We ran r²SCAN with independent particles and HSE06's gap, where absorption reaches 1 per μm on pyrochlore La2Hf2O7 [Fd-3m] (gap: HSE06, wavelength: 589, thickness: 500) and found that its photon energy at which the absorption coefficient reaches 1 μm⁻¹ is 6.15 eV.
When Hf$_{2}$Y$_{2}$O$_{5}$Se$_{2}$ [I4/mmm] is calculated with r²SCAN with independent particles and HSE06's gap, where absorption reaches 1 per μm, the photon energy at which the absorption coefficient reaches 1 μm⁻¹ is 3.11 eV.
When HfCu$_{4}$Te$_{4}$ [I$\bar{4}$2m] (gap: HSE06, wavelength: 800, thickness: 500) is calculated with r²SCAN with independent particles and HSE06's gap, where absorption reaches 1 per μm (remark: by direct transitions alone, 0.25 eV above the indirect gap), the photon energy at which the absorption coefficient reaches 1 μm⁻¹ is 2.28 eV.
We ran r²SCAN with independent particles and HSE06's gap, where absorption reaches 1 per μm on Cu2BeSiTe4 [I-42m] (remark: by direct transitions alone, 0.33 eV above the indirect gap) and found that its photon energy at which the absorption coefficient reaches 1 μm⁻¹ is 1.16 eV.